Computed values

Task: estimate the r2SCAN+rVV10 result for the reaction N-H* + Ta(OEt)5 → N-Ta(OEt)4* + EtOH (first ligand exchange) on β-Si3N4(0001) with 6.0 NH2 and 6.0 NH per nm² (1.50 nm² cell).
Answer: newly formed Ta–N bond distance in the final state 1.95 Å